{"compound": "BaCaPd", "space_group": "I4mm", "method": "DFT-PBEsol", "E_form [eV atom⁻¹]": -0.38}
{"compound": "tetragonal TiPbO3", "space_group": "P4mm", "experimental value": "formation enthalpy = -1198.7 kJ/mol (macedonite, 298.15 K)", "method": "DFT-HSE06", "E_form [eV atom⁻¹]": -2.38}
{"compound": "Ti3InH3", "space_group": "Pm-3n", "method": "DFT-r2SCAN", "E_form [eV atom⁻¹]": -0.46}
{"compound": "AgGaTeSe", "space_group": "Pna21", "method": "r2SCAN+rVV10", "E_form [eV atom⁻¹]": -0.40}
{"compound": "tetragonal Zn3La4Sb8", "space_group": "P-4m2", "method": "r2SCAN+rVV10", "E_form [eV atom⁻¹]": -0.86}
{"compound": "Ra2PdH4", "space_group": "Cmc21", "method": "DFT-r2SCAN", "E_form [eV atom⁻¹]": -0.45}
{"compound": "tetragonal MgBaGe", "space_group": "P4/nmm", "method": "DFT-r2SCAN", "E_form [eV atom⁻¹]": -0.64}
{"compound": "cubic ZnCo2Si", "space_group": "Fm-3m", "method": "DFT-r2SCAN", "E_form [eV atom⁻¹]": -0.24}